gas-phase ligand exchange Cu(dmap)2 + Si2H6 → CuH(dmap) + CH3N(CH3)CH2CH(CH3)OSiH2SiH3, dmap: 1-dimethylamino-2-propoxide | ωB97X-D3(BJ) | reaction entropy at 298 K and 1 bar 33.8 J/(mol K) | zero-point contribution to the reaction enthalpy 1.9 kJ/mol
gas-phase abstraction Ni(tmeda)Cl2 + H → Ni(CH3N(CH2)CH2CH2N(CH3)CH3)Cl2 + H2, tmeda: tetramethylethylenediamine | ωB97X-D3(BJ) (remark: spin-contaminated) | reaction entropy at 298 K and 1 bar 16.4 J/(mol K) | zero-point contribution to the reaction enthalpy -6.6 kJ/mol
vapor-phase ligand metathesis of Ga(C<sub>2</sub>H<sub>5</sub>)<sub>3</sub> with BH<sub>3</sub> giving GaH(C<sub>2</sub>H<sub>5</sub>)<sub>2</sub> and BH<sub>2</sub>CH<sub>2</sub>CH<sub>3</sub> | ωB97X-D3(BJ) | reaction entropy at 298 K and 1 bar 38.2 J/(mol K) | zero-point contribution to the reaction enthalpy 1.5 kJ/mol
the gas-phase reaction SiCl(CH3)3 + Si(OH)(OSiH3)3 → Si(CH3)3(OSi(OSiH3)3) + HCl, second reactant: a molecular model of a lone silanol; surface modeled: silica | ωB97X-D3(BJ) | reaction entropy at 298 K and 1 bar -45.1 J/(mol K) | zero-point contribution to the reaction enthalpy -8.1 kJ/mol
gas-phase oxidative addition Rh(MeCp) + SiH2Cl2 → Rh(SiH2Cl)(MeCp)Cl | ωB97X-D3(BJ) | reaction entropy at 298 K and 1 bar -178.1 J/(mol K) | zero-point contribution to the reaction enthalpy 5.9 kJ/mol
the gas-phase protolysis BCl3 + CH3CH(CH3)OH → BCl2OCH(CH3)2 + HCl | ωB97X-D3(BJ) | reaction entropy at 298 K and 1 bar -19.3 J/(mol K) | zero-point contribution to the reaction enthalpy -7.4 kJ/mol
the gas-phase abstraction Ru(dmbd)(CO)3 + H → Ru(CH3C(CH2)C(CH2)CH2)(CO)3 + H2, dmbd: 2,3-dimethylbutadiene | ωB97X-D3(BJ) | reaction entropy at 298 K and 1 bar 22.9 J/(mol K) | zero-point contribution to the reaction enthalpy -9.9 kJ/mol
gas-phase oxidative addition CoCp(CO) + CH3OH → CoH(CH3O)Cp(CO) | ωB97X-D3(BJ) | reaction entropy at 298 K and 1 bar -182.1 J/(mol K) | zero-point contribution to the reaction enthalpy 1.1 kJ/mol
the gas-phase reaction MoO2Br2 + Si(OH)(CH3)(OSiH3)2 → MoO(OSi(CH3)(OSiH3)2)(OH)Br2, second reactant: a molecular model of a silanol beside a methyl; surface modeled: a low-k organosilicate | ωB97X-D3(BJ) (remark: the new group bends back onto the metal, which a surface may not allow) | reaction entropy at 298 K and 1 bar -218.3 J/(mol K) | zero-point contribution to the reaction enthalpy 6.5 kJ/mol
gas-phase ligand exchange ScCp3 + Al(CH3)3 → Sc(CH3)Cp2 + Al(CH3)2Cp | ωB97X-D3(BJ) | reaction entropy at 298 K and 1 bar 43.7 J/(mol K) | zero-point contribution to the reaction enthalpy -3.9 kJ/mol
gas-phase reaction SiCl(CH3)3 + B(OH)(OSiH3)2 → Si(CH3)3(OB(OSiH3)2) + HCl, second reactant: a molecular model of boron's hydroxyl; surface modeled: silica | ωB97X-D3(BJ) | reaction entropy at 298 K and 1 bar -27.1 J/(mol K) | zero-point contribution to the reaction enthalpy -11.4 kJ/mol
gas-phase ligand exchange Pt(CH3)3Cp + SiH2Cl2 → Pt(CH3)2CpCl + SiH2ClCH3 | ωB97X-D3(BJ) | reaction entropy at 298 K and 1 bar -12.3 J/(mol K) | zero-point contribution to the reaction enthalpy -0.2 kJ/mol
vapor-phase ligand metathesis of NbCl<sub>5</sub> with Zn(C<sub>2</sub>H<sub>5</sub>)<sub>2</sub> giving Nb(C<sub>2</sub>H<sub>5</sub>)Cl<sub>4</sub> and Zn(C<sub>2</sub>H<sub>5</sub>)Cl | ωB97X-D3(BJ) | reaction entropy at 298 K and 1 bar 3.4 J/(mol K) | zero-point contribution to the reaction enthalpy 2.7 kJ/mol
gas-phase abstraction Si(CH3)3(N(CH3)2) + OH → Si(CH2)(CH3)2(N(CH3)2) + H2O | ωB97X-D3(BJ) | reaction entropy at 298 K and 1 bar 12.7 J/(mol K) | zero-point contribution to the reaction enthalpy -2.2 kJ/mol
reaction of TaCl<sub>5</sub> with SiH<sub>4</sub> to form Ta(SiH<sub>3</sub>)Cl<sub>4</sub> and HCl in the gas phase | ωB97X-D3(BJ) | reaction entropy at 298 K and 1 bar 18.9 J/(mol K) | zero-point contribution to the reaction enthalpy -2.3 kJ/mol
protolytic ligand substitution of MoCl<sub>5</sub>(g) with CH<sub>3</sub>CH(CH<sub>3</sub>)OH(g) that produces Mo(CH<sub>3</sub>CH(CH<sub>3</sub>)O)Cl<sub>4</sub>(g) and releases HCl(g) | ωB97X-D3(BJ) | reaction entropy at 298 K and 1 bar -28.8 J/(mol K) | zero-point contribution to the reaction enthalpy -10.7 kJ/mol
gas-phase reaction HfCpCl3 + cyclo[NHSiH2NHSiH2] → Hf(NHSiH2NHSiH2(cyclo[CHCHCHCHCH]))Cl3, second reactant: a molecular model of a silazane ring of two Si; surface modeled: silicon nitride | ωB97X-D3(BJ) (remark: the new group bends back onto the metal, which a surface may not allow; a structure keeps a stray imaginary mode) | reaction entropy at 298 K and 1 bar -180.0 J/(mol K) | zero-point contribution to the reaction enthalpy 4.7 kJ/mol
AlH(CH<sub>3</sub>)<sub>2</sub> + CH<sub>3</sub>OH → Al(CH<sub>3</sub>O)(CH<sub>3</sub>)<sub>2</sub> + H<sub>2</sub> (gas-phase protonolysis) | ωB97X-D3(BJ) | reaction entropy at 298 K and 1 bar -39.8 J/(mol K) | zero-point contribution to the reaction enthalpy -13.5 kJ/mol
protolytic ligand substitution of RhCl(CO)<sub>2</sub>(g) with HN(CH<sub>3</sub>)<sub>2</sub>(g) that produces Rh(N(CH<sub>3</sub>)<sub>2</sub>)(CO)<sub>2</sub>(g) and releases HCl(g) | ωB97X-D3(BJ) | reaction entropy at 298 K and 1 bar -29.0 J/(mol K) | zero-point contribution to the reaction enthalpy -13.5 kJ/mol
gas-phase ligand-exchange reaction RhCl3 + Al(CH3)3 → Rh(CH3)Cl2 + Al(CH3)2Cl | ωB97X-D3(BJ) (remark: a ground state's spin is unsure) | reaction entropy at 298 K and 1 bar 16.2 J/(mol K) | zero-point contribution to the reaction enthalpy 4.0 kJ/mol
gas-phase silylation Ru(Me-amd)2(CO)2 + SiH4 → Ru(Me-amd)(SiH3)(CO)2 + HMe-amd, HMe-amd: N,N'-dimethylacetamidine, Me-amd: N,N'-dimethylacetamidinate | ωB97X-D3(BJ) (ωB97X-V for some structures) | reaction entropy at 298 K and 1 bar 51.3 J/(mol K) | zero-point contribution to the reaction enthalpy 10.9 kJ/mol
the gas-phase abstraction SiCl(CH3)3 + H → Si(CH3)3 + HCl | ωB97X-D3(BJ) | reaction entropy at 298 K and 1 bar 47.1 J/(mol K) | zero-point contribution to the reaction enthalpy 10.4 kJ/mol
RuO<sub>4</sub> + HCHO → RuO<sub>2</sub>(HCOO)(OH) (addition, gas phase) | ωB97X-D3(BJ) | reaction entropy at 298 K and 1 bar -133.8 J/(mol K) | zero-point contribution to the reaction enthalpy 12.4 kJ/mol
homogeneous gas reaction TaF<sub>5</sub> + SiCl<sub>2</sub> → Ta(SiCl<sub>2</sub>F)F<sub>4</sub> (bond insertion) | ωB97X-D3(BJ) | reaction entropy at 298 K and 1 bar -149.3 J/(mol K) | zero-point contribution to the reaction enthalpy 6.4 kJ/mol